Calculated properties

compound; system; theory; remark; result
aqueous wet-etch step cleaving the Ti-N bond of TiF3-NH2 with HO2⁻ as an intact O-O-bonded species, TiF3-NH2 representing the oxidised surface of Ti nitride; 3 additional explicit water molecules, 1 M etchant, pathway in which the metal first binds the incoming group; PBE0-D3(BJ)/SMD//B3LYP-D4; "this method missed its lab check; includes the metal's uptake of water; the metal may hold too few waters"; "Gibbs energy of the reactant complex relative to the separated reactants (25 °C) -136.8 kJ/mol; Gibbs energy of the first transition state relative to the separated reactants (Ti-O forms, 25 °C) -106.9 kJ/mol; Gibbs energy of the intermediate relative to the separated reactants (with the bond whole and a new group other than water on the metal, 25 °C) -131.7 kJ/mol; Gibbs energy of the second transition state relative to the separated reactants (Ti-N breaks, 25 °C) -100.1 kJ/mol; Gibbs energy of the product complex relative to the separated reactants (25 °C) -166.8 kJ/mol"
OH⁻-induced splitting of In(OH)2(H2O)-PH2 (InP model cluster) at its In–P bond under aqueous conditions; 1 additional explicit water molecule(s), etchant 1 mol/L, hydrolysis pathway; DLPNO-CCSD(T)/CBS//B3LYP-D4 plus ωB97M-V/SMD solvation; "this method missed its lab check; includes the metal's uptake of water; the metal may hold too few waters; with so few waters the separated reactants lie too high, so the etchant seems too reactive"; "Gibbs energy of the reactant complex relative to the separated reactants (25 °C) -56.8 kJ/mol; Gibbs energy of the first transition state relative to the separated reactants (In-P breaks, 25 °C) 49.7 kJ/mol; Gibbs energy of the intermediate relative to the separated reactants (with the bond broken and no new group other than water on the metal, 25 °C) 36.5 kJ/mol; Gibbs energy of the second transition state relative to the separated reactants (H transfer, 25 °C) 41.0 kJ/mol; Gibbs energy of the product complex relative to the separated reactants (25 °C) -31.0 kJ/mol"
the aqueous cleavage of the Si-O bond of Si(OSiH3)(CH3)2-OSiH3 (a cluster model of a low-k organosilicate) by HF2⁻ with NH4⁺; 3 further explicit waters, etchant at 1 mol/L, its parts already together, associative path; ωB97M-V/C-PCM//B3LYP-D4; this method missed its lab check; "Gibbs energy of the reactant complex relative to the separated reactants (25 °C) 35.2 kJ/mol; Gibbs energy of the first transition state relative to the separated reactants (Si-F forms and H transfer, 25 °C) 78.7 kJ/mol; Gibbs energy of the intermediate relative to the separated reactants (adduct, 25 °C) 68.8 kJ/mol; Gibbs energy of the second transition state relative to the separated reactants (Si-O breaks and 2 H transfers, 25 °C) 87.2 kJ/mol; Gibbs energy of the product complex relative to the separated reactants (25 °C) 42.1 kJ/mol"
reaction of the F⁻ anion with Ge(OH)3–OGe(OH)3 (model compound for GeO2) that cleaves the Ge–O linkage in water; with 4 extra explicit water molecules and 1 M etchant, via an associative route; r2SCAN-D4/SMD//B3LYP-D4; this method missed its lab check; "Gibbs energy of the reactant complex relative to the separated reactants (25 °C) -22.6 kJ/mol; Gibbs energy of the first transition state relative to the separated reactants (Ge-F forms, 25 °C) -7.3 kJ/mol; Gibbs energy of the first intermediate relative to the separated reactants (adduct, 25 °C) -23.7 kJ/mol; Gibbs energy of the second transition state relative to the separated reactants (H transfer, 25 °C) 21.7 kJ/mol; Gibbs energy of the second intermediate relative to the separated reactants (adduct, 25 °C) 25.6 kJ/mol; Gibbs energy of the third transition state relative to the separated reactants (Ge-O breaks and H transfer, 25 °C) 24.9 kJ/mol"
oxidative attack of H2O2 on the Si–Si bond of Si(SiH3)(OH)2–SiH3 (a cluster representing silicon) in water; 6 extra explicit H2O, [etchant] = 1 M, multistep oxidation pathway; ωB97M-V/C-PCM//B3LYP-D4; this method missed its lab check; "Gibbs energy of the reactant complex relative to the separated reactants (25 °C) 17.8 kJ/mol; Gibbs energy of the intermediate relative to the separated reactants (adduct, 25 °C) 71.1 kJ/mol; Gibbs energy of the second transition state relative to the separated reactants (Si-O forms, Si-Si breaks, O-O breaks and H transfer, 25 °C) 91.5 kJ/mol; Gibbs energy of the product complex relative to the separated reactants (25 °C) -538.2 kJ/mol"
aqueous cleavage of the Ti-N bond of Ti(OOH)(OH)2-NHTi(OH)3 (a cluster model of titanium nitride in peroxide) by HO2⁻ (keeping its O-O bond); 3 additional explicit water molecules, 1 M etchant, pathway in which the metal first binds the incoming group; ωB97M-V/C-PCM//B3LYP-D4; "this method missed its lab check; includes the metal's uptake of water; the metal may hold too few waters; forms with a further bridge, which can be much lower, were left out"; "Gibbs energy of the reactant complex relative to the separated reactants (25 °C) -58.3 kJ/mol; Gibbs energy of the first intermediate relative to the separated reactants (with the bond whole and a new group other than water on the metal, 25 °C) -55.4 kJ/mol; Gibbs energy of the second transition state relative to the separated reactants (H transfer, 25 °C) -44.0 kJ/mol; Gibbs energy of the second intermediate relative to the separated reactants (with the bond whole and a new group other than water on the metal, 25 °C) -78.1 kJ/mol; Gibbs energy of the third transition state relative to the separated reactants (H transfer, 25 °C) -85.2 kJ/mol"
acid hydrolysis of the Zr–N bond by aqueous H3O⁺ in the ZrF3-NH2 cluster model of an oxidized zirconium nitride surface; 3 extra explicit H2O, [etchant] = 1 M, hydrolysis pathway; r2SCAN-D4/SMD//B3LYP-D4; "this method missed its lab check; includes the metal's uptake of water; the metal may hold too few waters"; "Gibbs energy of the reactant complex relative to the separated reactants (25 °C) -151.4 kJ/mol; Gibbs energy of the transition state relative to the separated reactants (Zr-N breaks and H transfer, 25 °C) -105.5 kJ/mol; Gibbs energy of the product complex relative to the separated reactants (25 °C) -167.4 kJ/mol"
aqueous cleavage of the B-O bond of [B(OH)F2-OSiH3]⁻ (a cluster model of borosilicate glass) by HF with H3O⁺; 3 more H2O in the explicit shell, preassociated etchant at 1 mol/L, dissociative (bond breaks first); LC-ωPBE-D3(BJ)/SMD//B3LYP-D4; this method missed its lab check; "Gibbs energy of the reactant complex relative to the separated reactants (25 °C) -9.0 kJ/mol; Gibbs energy of the product complex relative to the separated reactants (25 °C) -20.4 kJ/mol"
reaction of Si(OH)3-OH with water, assisted by NH3, that cleaves its Si-O bond in aqueous solution; with 3 extra explicit water molecules and 1 M etchant, via an associative route; DLPNO-CCSD(T)/CBS//B3LYP-D4 plus ωB97M-V/SMD solvation; this method missed its lab check; "Gibbs energy of the reactant complex relative to the separated reactants (25 °C) 27.4 kJ/mol; Gibbs energy of the first transition state relative to the separated reactants (Si-O forms, 25 °C) 64.4 kJ/mol; Gibbs energy of the first intermediate relative to the separated reactants (adduct, 25 °C) 58.9 kJ/mol; Gibbs energy of the second intermediate relative to the separated reactants (adduct, 25 °C) 50.1 kJ/mol; Gibbs energy of the third intermediate relative to the separated reactants (adduct, 25 °C) 59.3 kJ/mol; Gibbs energy of the fourth transition state relative to the separated reactants (Si-O breaks, 25 °C) 64.9 kJ/mol"
the aqueous cleavage of the Si-N bond of Si(NHSiH3)(OH)2-NHSiH3 (a cluster model of silicon nitride) by HF2⁻ with NH4⁺; 3 further explicit waters, etchant at 1 mol/L, its parts already together, associative path; LC-ωPBE-D3(BJ)/SMD//B3LYP-D4; this method missed its lab check; "Gibbs energy of the reactant complex relative to the separated reactants (25 °C) 20.4 kJ/mol; Gibbs energy of the first transition state relative to the separated reactants (Si-F forms, 25 °C) 52.3 kJ/mol; Gibbs energy of the first intermediate relative to the separated reactants (adduct, 25 °C) 37.4 kJ/mol; Gibbs energy of the second transition state relative to the separated reactants (H transfer, 25 °C) 45.4 kJ/mol; Gibbs energy of the second intermediate relative to the separated reactants (adduct, 25 °C) 0.6 kJ/mol; Gibbs energy of the third transition state relative to the separated reactants (Si-N breaks, 25 °C) 14.0 kJ/mol"
aqueous-phase water attack that cleaves the Si-O bond of a low-k carbon-doped oxide model (the Si(CH3)(OH)2-OSiH3 cluster); 6 additional explicit water molecules, pure water, associative mechanism; LC-ωPBE-D3(BJ)/SMD//B3LYP-D4; this method missed its lab check; "Gibbs energy of the reactant complex relative to the separated reactants (25 °C) 8.4 kJ/mol; Gibbs energy of the intermediate relative to the separated reactants (adduct, 25 °C) 91.4 kJ/mol; Gibbs energy of the second transition state relative to the separated reactants (Si-O breaks, 25 °C) 101.8 kJ/mol; Gibbs energy of the product complex relative to the separated reactants (25 °C) 27.9 kJ/mol"
Si–Si bond cleavage in the silicon cluster model SiF3-SiF3 by OH⁻ in aqueous solution; with 3 extra explicit water molecules and 1 M etchant, via an associative route; r2SCAN-D4/SMD//B3LYP-D4; this method missed its lab check; "Gibbs energy of the reactant complex relative to the separated reactants (25 °C) 33.4 kJ/mol; Gibbs energy of the first transition state relative to the separated reactants (Si-O forms and H transfer, 25 °C) 36.6 kJ/mol; Gibbs energy of the first intermediate relative to the separated reactants (adduct, 25 °C) -110.6 kJ/mol; Gibbs energy of the second transition state relative to the separated reactants (Si-Si breaks, 25 °C) -61.6 kJ/mol; Gibbs energy of the second intermediate relative to the separated reactants (with the bond broken and a new group on the center, 25 °C) -76.7 kJ/mol; Gibbs energy of the third intermediate relative to the separated reactants (with the bond broken and a new group on the center, 25 °C) -75.1 kJ/mol"
In-O bond breaking by HF(aq) plus H3O⁺(aq) in In2O3 modeled as an InCl2(H2O)-OIn(OH)2(H2O) cluster; microsolvated by 3 additional H2O, c(preassociated etchant) = 1 mol/L, entering ligand first adds to the metal center; ωB97M-V/C-PCM//B3LYP-D4; "this method missed its lab check; a structure keeps a stray imaginary mode; includes the metal's uptake of water; the metal may hold too few waters; forms with a further bridge, which can be much lower, were left out"; Gibbs energy of the reactant complex relative to the separated reactants (25 °C) -146.1 kJ/mol
the aqueous cleavage of the Si-O bond of Si(OH)3-OGe(OH)3 (a cluster model of SiGe's oxide) by H3PO4 with H3O⁺; 3 further explicit waters, etchant at 1 mol/L, its parts already together, associative path; PBE0-D3(BJ)/SMD//B3LYP-D4; this method missed its lab check; "Gibbs energy of the reactant complex relative to the separated reactants (25 °C) 11.4 kJ/mol; Gibbs energy of the first intermediate relative to the separated reactants (adduct, 25 °C) 45.1 kJ/mol; Gibbs energy of the second transition state relative to the separated reactants (H transfer, 25 °C) 54.8 kJ/mol; Gibbs energy of the second intermediate relative to the separated reactants (adduct, 25 °C) 55.9 kJ/mol; Gibbs energy of the product complex relative to the separated reactants (25 °C) 15.2 kJ/mol"
wet-etch step in which aqueous OH⁻ breaks the Si-H bond of the silicon model cluster Si(SiH3)3-H; A-type (associative) path, +1 explicit H2O, 1 M etchant; DLPNO-CCSD(T)/CBS//B3LYP-D4 plus ωB97M-V/SMD solvation; "this method missed its lab check; with so few waters the separated reactants lie too high, so the etchant seems too reactive"; "Gibbs energy of the reactant complex relative to the separated reactants (25 °C) 29.5 kJ/mol; Gibbs energy of the first transition state relative to the separated reactants (Si-O forms, 25 °C) 40.0 kJ/mol; Gibbs energy of the intermediate relative to the separated reactants (adduct, 25 °C) 15.3 kJ/mol; Gibbs energy of the second transition state relative to the separated reactants (Si-H breaks and H transfer, 25 °C) 59.6 kJ/mol; Gibbs energy of the product complex relative to the separated reactants (25 °C) -60.8 kJ/mol"
reaction of the F⁻ anion with MoO2(OH)–OMoO2OH (model compound for MoO3) that cleaves the Mo–O linkage in water; etchant at 1 mol/L, no additional explicit waters, path with prior binding of the new group to the metal; LC-ωPBE-D3(BJ)/SMD//B3LYP-D4; "this method missed its lab check; includes the metal's uptake of water; the metal may hold too few waters; with so few waters the separated reactants lie too high, so the etchant seems too reactive; forms with a further bridge, which can be much lower, were left out"; "Gibbs energy of the reactant complex relative to the separated reactants (25 °C) -80.6 kJ/mol; Gibbs energy of the first transition state relative to the separated reactants (Mo-F forms and H transfer, 25 °C) -66.4 kJ/mol; Gibbs energy of the intermediate relative to the separated reactants (with the bond whole and a new group other than water on the metal, 25 °C) -94.5 kJ/mol; Gibbs energy of the product complex relative to the separated reactants (25 °C) -85.8 kJ/mol"